Simulation summary

dried amorphous SiO$_{2}$ substrate with exposed, strained silicon sites and 1.4 × 10¹⁴ free OH groups per cm², C atom (in C5H9O2; bonded to 3 H and C; one of 3 alike) of reacted tBuCOOH (split into C5H9O2 (on Si) and H (on O)), surface coverage 0.69 nm⁻²
functional: r2SCAN ΔSCF on r2SCAN+rVV10 geometries
remark: not checked against measurements; one small patch, and a learned potential made the glass; the surface is metastable, as it has a lower form; other products may be lower
core-level C 1s binding-energy shift (relative to C bonded to 3 H and C in gaseous tBuCOOH): 0.03 eV
initial-state part of the C 1s shift (relative to C bonded to 3 H and C in gaseous tBuCOOH): 0.55 eV
final-state (screening) part of the C 1s shift (relative to C bonded to 3 H and C in gaseous tBuCOOH): -0.52 eV

the gas-phase reaction TaMeCl4 → TaCl4 + Me
functional: a collision-limit estimate on r2SCAN-D4//PBE0-D3(BJ)
remark: not checked against measurements
log10 of an upper bound on the high-pressure rate constant in s⁻¹ (200 °C): -5.7
log10 of an upper bound on the high-pressure rate constant in s⁻¹ (300 °C): -1.6
log10 of an upper bound on the high-pressure rate constant in s⁻¹ (400 °C): 1.3